Computed values

Compound	Space group	Functional	Result
In2Rh3Mg2	R-3m, #166	r2SCAN meta-GGA	shear modulus 45.4 GPa; Young's modulus 120 GPa; Poisson ratio 0.32; density 7.91 g/cm³; hydrostatic bulk modulus 111 GPa; universal anisotropy index 0.43
GaZr5	P-62m, #189	r2SCAN meta-GGA	plasma frequency 2.51 eV; rms Fermi velocity 2.70 ×10⁵ m/s; resistivity times mean free path 21.9 ×10⁻¹⁶ Ω m²; lowest plasma frequency 2.34 eV; highest plasma frequency 2.81 eV; resistivity times mean free path along best axis 19.0 ×10⁻¹⁶ Ω m²
La2Ni4GaAl	P-3m1	r2SCAN meta-GGA	states at the Fermi level per eV per atom of its element (La 5d) 0.71; states at the Fermi level per eV per atom of its element (La 4f) 0.094; states at the Fermi level per eV per atom of its element (Ni 3d) 0.49; states at the Fermi level per eV per atom of its element (Ga 4s) 0.037; states at the Fermi level per eV per atom of its element (Ga 4p) 0.55; states at the Fermi level per eV per atom of its element (Al 3p) 0.65
Np2CmO6	C2	r2SCAN+U	site moments (Cm) 6.38 μB